Simulation summary

According to r2SCAN, Bi2SiTeO8 [P-1, No. 2] has a ΔEf of -1.60 eV/atom.
According to r2SCAN, FeTcF6 [R-3, No. 148] has a largest local moment of 3.50 μ_B and a magnetization of 0.00 T.
At the PBE with spin-orbit coupling, by independent particles and with the shift to HSE06's gap level, TlSe-type thallium indium disulfide (gap: HSE06, wavelength: 589, thickness: 500) shows a high-frequency dielectric constant in the independent-particle approximation with spin-orbit coupling of 7.72.
According to HSE06+D3, CsLa2Br5 [I4/mcm, No. 140] has a ΔEf of -2.02 eV/atom.
At the HSE06 level, Sr2AgSb [Fm-3m, No. 225] shows a calculated Eg (direct) of 0.39 eV.
At the HSE06 level, LiRaI3 [Pm-3m, No. 221] shows a calculated band gap of 3.31 eV.
According to r2SCAN, Pd4CuHg2Sn [P4/mmm] has a calculated band gap of 0.00 eV.
According to r2SCAN, LaCu3Rh4O12 [Im-3, No. 204] has a magnetization M of 0.00 μB per atom.